Computed values

With SevenNet-l3i5 (machine-learned potential), we obtain for Nb$_{4}$VCu$_{5}$ in P4/mmm a bulk modulus of 161 GPa. With DFT (PBEsol), we obtain for MgIrLi$_{2}$ in F$\bar{4}$3m a bulk modulus of 69 GPa. With PET-OMAD-S (machine-learned potential), we obtain for Ag$_{5}$Cu$_{3}$ in P2/m a bulk modulus of 126 GPa. With hybrid DFT (HSE06), we obtain for Ca$_{2}$Pt$_{2}$Zn in Immm a bulk modulus of 82 GPa. With MACE-MPA-0 (machine-learned potential), we obtain for IrCo$_{6}$Pt in P$\bar{6}$m2 a bulk modulus of 224 GPa. Calculations on LuMnOTe$_{2}$ in C2/m with PET-OMat-S (machine-learned potential) yield a bulk modulus of 52 GPa. Calculations on Ga5Al3Se5S3 in P3m1 with SevenNet-l3i5+D3(BJ) (machine-learned potential) yield a bulk modulus of 31 GPa. With GFN1-xTB (tight binding), we obtain for Ga5NP4 in Imm2 a bulk modulus of 70 GPa.